Calculated properties

1. CuAlNI (R3m): DFT-PBE computed energy gap 0.00 eV
2. GaInP2 (P3m1, No. 156): HSE06@PBE computed energy gap 1.38 eV; vs expt.: GaInP2 (phase not stated): band gap 1.8 eV
3. BC2N (P2221, No. 17): HSE06@PBE computed energy gap 3.38 eV; vs expt.: BC2N (phase not stated): band gap 2.0 eV
4. Ga2AlAs3 (Imm2): HSE06@PBE computed energy gap 1.75 eV
5. LuAP (C2/m, No. 12), 6 GPa: HSE06@PBE computed energy gap 6.18 eV
6. AgCoGe2La (I-4m2, No. 119), cell parameters taken from LaCuCoGe2: DFT-PBEsol computed energy gap 0.00 eV
7. aluminum monosulfide (P63mc, No. 186), cell parameters taken from GaS: DFT-HSE06 computed energy gap 1.97 eV
8. GePt2SiTi2 (R3m, No. 160): PBE0 computed energy gap 2.37 eV
9. Ba3HfO5 (I4/mcm, No. 140): DFT-r2SCAN computed energy gap 3.24 eV
10. WMoS3Se (P3m1), -0.75% biaxial strain in the (0001) plane: HSE06@PBE computed energy gap 1.22 eV
11. BiSb5Tl6 (P-4m2, No. 115), cell parameters taken from In6Sb5Bi: DFT-r2SCAN computed energy gap 0.00 eV
12. Mo3Te (Fm-3m, No. 225): PW91 computed energy gap 0.00 eV
13. InSb3Te6, free-standing 2D crystal: PBEsol+D3(BJ) computed energy gap 0.25 eV
14. Li3As (P63/mmc): MS2 computed energy gap 0.84 eV
15. N3Ti2Zr (I4/mmm, No. 139), (001) in-plane biaxial strain of +2%, no out-of-plane cell relaxation: LDA (VWN) computed energy gap 0.00 eV
16. Mo2PdPt3 (Pmm2, No. 25), +2% (001) biaxial strain: DFT-PBEsol computed energy gap 0.00 eV
17. SnGeO2S2 (Cmmm), at 16 GPa: revPBE+D3(BJ) computed energy gap 0.00 eV
18. CoFe2MnNi8 (Pmm2, No. 25), (010) in-plane biaxial strain of +1.6%, no out-of-plane cell relaxation: DFT-PBE computed energy gap 0.00 eV
19. gallium telluride, free-standing 2D crystal, biaxial strain ε∥ = +3%: DFT (LDA) computed energy gap 1.26 eV
20. AgS2Sc (R3m, No. 160): PBE0 computed energy gap 2.77 eV
21. MgCdSe2 (P3m1), on the lattice of MgZnSe2: DFT (LDA) computed energy gap 1.56 eV
22. ClCrP (P3m1, No. 156): rev-vdW-DF2 computed energy gap 0.33 eV
23. CaHf2O6Sr (P4/mmm, No. 123): TPSS computed energy gap 3.81 eV
24. GeO6SiW (P2, No. 3): DFT-r2SCAN computed energy gap 1.15 eV